Computed values

SnO2 (P42/mnm) with Mo on 4.17% of the Sn sites (1.1×10²¹ cm⁻³), periodic array of neutral dopants, at the undoped r2SCAN lattice, no spin-orbit coupling; HSE06 on r2SCAN geometries (remark: not checked against measurements; one dopant per cell can't show mixed charge states); free carriers per dopant in the host bands: 0.00
gas-phase reaction HfCl4 + Si(NH2)3 → HfCl3 + SiCl(NH2)3, second reactant: a molecular model of a K centre, which is a threefold Si with an unpaired electron; surface modeled: silicon nitride; PW6B95-D3(BJ)//ωB97X-D3(BJ) (remark: not checked against measurements; the saddle lies below the separated products; another of the model's groups binds in the highest saddle, which may lie too low; strong spin-orbit coupling is left out); ΔH‡(298 K) relative to separated reactants on the doublet surface: -74.2 kJ/mol
4H-silicon carbide (space group P63mc), defect pair of substitutional B on the Si site and substitutional F on the C site (BSi–FC), 4H polytype, charge 0, on the C site with 4 Si at 1.89 Å and the Si site with 4 C at 1.89 to 1.90 Å, atom: B with 3 C at 1.64 to 1.66 Å, part of the defect; r2SCAN; ground-state q_Bader(B): 1.82 e
Si0.5Ge0.5(100)-2×1 capped with one H per dimer atom, etch step (*Ge)2(*SiH)GeH + H2O(g) → (*Ge)2GeH(OH) + *SiH2 (H2O breaking the Ge-Si dimer bond), 1.22 nm² slab cell; ωB97M-V//r2SCAN+rVV10 (remark: not checked against measurements; one random arrangement of the alloy); binding energy of the reactant on the surface before reaction (negative if bound): -0.26 eV; energy of reaction, separated reactants to product: -0.12 eV
diamond cubic Si (space group Fd-3m), Mn on Si's site, charge +1, spin 1, about Td symmetry, nucleus: Si with 4 Si at 2.36 Å, 5.95 Å from the atom with the most spin, mean of 12 alike; r2SCAN on HSE06 geometries (remark: may be spin-contaminated); integrated spin magnetization in the atom's Voronoi volume: -0.020 electrons
OH-covered monoclinic HfO2(-111) (2.3 terminal OH nm⁻², 2.3 bridging OH nm⁻²), band of the antisymmetric Hf-O stretch of O bonded to three Hf (mixed with the antisymmetric Hf-O stretch of O bonded to two Hf; skeletal bend at Hf bonded to seven O; one mode per cell) at the reacting site before the step (O)2HfCl2* + H2O → (O)2HfCl(OH)* + HCl (earlier: HfCl4 binds at O-H and loses Cl as HCl, then the grafted group loses Cl as HCl to another O-H), 1.3 nm² per periodic cell; rev-vdW-DF2; ⟨d⟩ of the stretching bonds: 2.054 Å
SiH2(NEt2)2 adsorbed on bare Co(0001), undissociated, 0.68 molecules/nm²; vdW-DF2 (remark: the same calculation in r2SCAN+rVV10 missed its lab check; at best metastable, as a reacted form is lower in r2SCAN+rVV10); energy of adsorption, negative when adsorption is favorable: -1.18 eV
Al-for-Ta substitution in amorphous TaB2, mean of the per-site values; PBEsol on r2SCAN geometries (remark: not checked against measurements; a learned potential made the glass; sites were chosen for an easy hop of the host's atom); binding energy to a neighboring Ta vacancy (positive = attractive): 0.11 eV; ΔE‡ for the hop into a neighboring Ta vacancy: 0.61 eV; activation energy of the vacancy hop relative to that of Ta itself (difference in barriers minus vacancy binding): -1.41 eV
α-AlF3(01-12) at its fivefold site, reaction Al(NMe3)2* + 3 F* → Al vacancy + AlF3(NMe3)2(g) at a top Al atom (originally bonded to 5 F), 1.92 nm² cell; RPBE//r2SCAN+rVV10 (remark: not checked against measurements; a state may be metastable); desorption energy of the etching product: 0.95 eV
NbC (niobium monocarbide) (space group Fm-3m), (111) cleavage, cleavage between adjacent C and Nb planes spaced 1.29 Å apart; PBEsol on rescaled r2SCAN geometries (remark: not checked against measurements); work of cleavage into two relaxed (1×1) surfaces: 8.94 J m-2; ideal work of separation W_sep to create two unrelaxed surfaces: 10.07 J m-2; critical stress σc for rigid cleavage, estimated at the r²SCAN peak-stress opening: 67.2 GPa
gas-phase DEA reaction TaOF + e⁻ → TaF⁻ + O; CCSD(T)//ωB97X-D3(BJ) (remark: not checked against measurements); thermodynamic threshold energy at 0 K: 7.26 eV
NH3* + F* → NH2* + HF* on Si-terminated C54-TiSi2(111); rev-vdW-DF2 (remark: not checked against measurements); reaction energy with each species adsorbed separately: 0.84 eV
one Pt atom on substrate-free monolayer 1H-WSe2 with one vacant W site, as adsorbed, incident from above; r2SCAN+rVV10 (remark: this method missed its lab check); h above the central plane of the sheet: 0.22 Å
N/F-substituted SrHfO3 in the perovskite structure (1 O-site N and 1 O-site F per 8 f.u.), stress-free P1 cell, most stable ordering found, pseudocubic frame with a ≤ b ≤ c, single-domain state at 0 K, strain held fixed; r2SCAN+rVV10 with PBEsol's Born charges and ε∞ (remark: this method missed its lab check); directionally averaged static relative permittivity εr: 26.7; static dielectric constant along a: 26.5; static permittivity εb: 26.2; c-axis static dielectric constant: 27.4
RuCp2 adsorbed on bare TiN(111), ending in Ti, coverage 1.08 per nm², reacted: split into RuC10H8 (on Ti) and 2 × H (on Ti), 2 Ru-C and 2 C-H bonds opened; r2SCAN+rVV10 (remark: this method missed its lab check; the slab's magnetism is unchecked; the slab's magnetism is probably much exaggerated; other products may be lower); energy of reactive adsorption from the gas phase, negative for exothermic adsorption: -7.01 eV
the gas-phase dissociation Zr(NH2)3(NMe2) → Zr(NH2)2(NMe2) + NH2; PBE0-D3(BJ)//ωB97X-D3(BJ) (remark: not checked against measurements); BDE(0 K): 4.07 eV
Sc-doped rutile TiO2 with 2 Sc replacing Ti and 1 O vacancy per 12 formula units, lowest arrangement found, stress-free, space group Pm, the ideal rutile cell's axes a ≤ b, single domain at 0 K and fixed strain; PBEsol (remark: the same calculation in r2SCAN+rVV10 missed its lab check; the rutile cell can't hold a distortion that may lower it; the cell is polar, so this may be a frozen ferroelectric's response; undoped rutile TiO2 comes out much too soft); directionally averaged static relative permittivity εr: 64.4; static dielectric constant along a: 58.2; static permittivity εb: 58.2; c-axis static dielectric constant: 76.7
amorphous InGaZnO4 (cooled at 3 K/ps), O atom (bonded to 2 Ga and 1 Zn at 1.83 to 1.97 Å), defect-free, quenched sample 3; HSE06 on r2SCAN geometries (remark: such values missed their lab check; a learned potential made the glass); ¹⁷O quadrupolar coupling constant C_Q: 6.11 MHz
dual cation-doped m-HfO2 (P21/c) with Y on 6.25% and Si on 3.12% of cation sites and charge-compensating vacancies on 1.56% of O sites, fully relaxed, single Hf29Y2SiO63 SQS; PBEsol (remark: not checked against measurements); direction-averaged optical permittivity: 4.81
RuAl (space group Pm-3m), step along [1-11] on the (110) surface, unreconstructed, one layer high, from the vicinal (3 2 -1) surface with terraces 6.1 Å wide; LDA on rescaled PBEsol geometries (remark: the same calculation in r2SCAN+rVV10 missed its lab check); formation energy per step-edge period: 828 meV; step energy per unit length: 161.4 meV/Å
gas-phase electron-impact dissociative ionization TiCl2Br2 + e⁻ → Br⁺ + TiCl2Br + 2e⁻; PBE0-D3(BJ)//ωB97X-D3(BJ) (remark: not checked against measurements); thermodynamic threshold energy at 0 K: 14.90 eV
clean CoSi2(111) surface with Si–Co–Si trilayer termination, surface Si atom (bonded to 3 Co and 2 Si, and to 2 O of the adsorbate; 0.1 Å above the adsorbate-free surface's top heavy atom) beside intact adsorbed O3, θ = 0.91 nm⁻²; r2SCAN+rVV10 (remark: at best metastable, as a reacted form is lower); min. Si-Co bond distance: 2.14 Å; longest Si–Co bond: 2.35 Å; d(Si–Si): 2.56 Å; Si–O bond length to the adsorbate: 1.77 Å
Al-doped HfO2/SiO2 gate stack on Si(001), O atom (bonded to 1 Si at 1.60 Å and 1 Hf at 1.99 Å with an angle of 129°; 2.4 Å into the amorphous SiO2 from the SiO2/HfO2 interface nearest the channel's upper face) in a stack; PBEsol ΔSCF on HSE06 geometries (remark: atoms' shifts narrowly missed their lab check; one small model of the interface); O 1s photoelectron peak shift in binding energy, zeroed at the mean line within the amorphous SiO2 film on the channel's upper side: -1.26 eV; O 1s core-level shift in the initial-state approximation, relative to the average for atoms inside the amorphous SiO2 covering the top face of the channel: -0.69 eV; core-hole relaxation part of the O 1s chemical shift with respect to the interior average of the amorphous SiO2 on the channel's upper surface: -0.57 eV
gaseous diborane (B2H6), B atom (bonded to 4 H and B; one of 2 alike), isolated molecule; r2SCAN on r2SCAN+rVV10 geometries; Bader atomic charge q(B) in the electronic ground state: 1.85 e; final-state Bader charge of B, including the core-hole charge: -0.02 e